{"formula": "monoclinic HfO₂", "sg": "P2₁/c", "case": "complex of a S dopant on an O site and a Sc dopant on a Hf site, charge 0, spin 1/2, on the O site with 3 Hf at a mean 2.08 Å, about C1 symmetry, nucleus: O with 4 Hf at 2.15 to 2.26 Å, 2.84 Å from the atom with the most spin", "xc": "hybrid DFT (HSE06)", "remark": "this charge is never the stable one", "principal ¹⁷O hyperfine value (smallest in size) [MHz]": -9.54, "principal ¹⁷O hyperfine value (middle in size) [MHz]": -9.59, "principal ¹⁷O hyperfine value (largest in size) [MHz]": -30.3, "core-polarization part of the isotropic ¹⁷O hyperfine coupling [MHz]": 5.58}
{"formula": "alpha-Al₂O₃", "sg": "R-3c", "case": "interstitial Ir atom, charge -2, spin 1/2, about C1 symmetry, nucleus: O with 4 Al at 1.81 to 2.14 Å, 4.48 Å from the atom with the most spin", "xc": "hybrid DFT (HSE06)", "remark": "a lower, rearranged state exists", "principal ¹⁷O hyperfine value (smallest in size) [MHz]": -8.17, "principal ¹⁷O hyperfine value (middle in size) [MHz]": -8.25, "principal ¹⁷O hyperfine value (largest in size) [MHz]": -14.7, "core-polarization part of the isotropic ¹⁷O hyperfine coupling [MHz]": 1.50}